| Crystal | System | Method | Remark | Result |
|---|---|---|---|---|
| amorphous Si3N4 with 4.3 NH2 and 4.3 NH per nm² | reaction N-H* + MoCl5 → N-MoCl4* + HCl at a full inhibitor layer of octylphosphonic acid (bound by OctPO3H2 + NH2* → PC8H18O3* + NH3; 4.3 per nm²), less one molecule per cell,, 1.16 nm² cell, gas at 10 Pa | transition-state theory on optB88-vdW//r²SCAN+rVV10 | not checked against measurements; a higher saddle may lie on the way; from a constrained structure, not a true saddle; its edge-sharing tetrahedra may be unusually reactive; one patch of a glass that a learned potential made; the reference layer relaxed to a lower form; the slab has a lower form; with estimated vibrations | log10 of net reaction events per site per second at 250 °C, disregarding competing reactions -30.6; log10 of net reaction events per site per second at 400 °C, disregarding competing reactions -24.2; log10 of net reaction events per site per second at 550 °C, disregarding competing reactions -20.2 |
| polar orthorhombic (Pca21) HfO2 with uncompensated vacancies on 3.12% of the O sites | clamped to the polar phase's (111) plane at -2% biaxial strain, in its own lowest orientation, Hf32O62 cell | r²SCAN+rVV10 | some Bader basins have no nucleus | mean Hf charge state from Bader partitioning, positive for electron loss 2.65 e; mean O charge state from Bader partitioning, positive for electron loss -1.36 e |
| Si | vanadium at an interstitial site, defect charge +1, total spin 2, point group approx. D2d | DD-PBE0 on HSE06 geometries | the ground state is unsure | total silicon spin population 1.52 electrons; total vanadium spin population 2.48 electrons |
| clean (0001) surface of cobalt | reaction Ru(EtCp)2 → C14H17Ru* + H* (by C-H scission; Ru(EtCp)2 = bis(ethylcyclopentadienyl)ruthenium) at a full inhibitor layer of (dimethylamino)trimethylsilane (bound by SiMe3(NMe2) → SiC5H14N* + ½ H2; 2.0 per nm²), A = 1.47 nm², P = 10 Pa | transition-state theory on optB88-vdW//r²SCAN+rVV10 | not checked against measurements; the inhibitors move aside, over an unknown barrier; with estimated vibrations | Arrhenius activation energy of the reaction from the adsorbed state at 250 °C 0.98 eV; base-10 logarithm of the unimolecular rate constant from the adsorbed state in s⁻¹ at 250 °C 3.7; log10 of the backward rate constant (s⁻¹) at 250 °C 8.1; log10 of the fraction of impinging molecules that react at 250 °C -5.0 |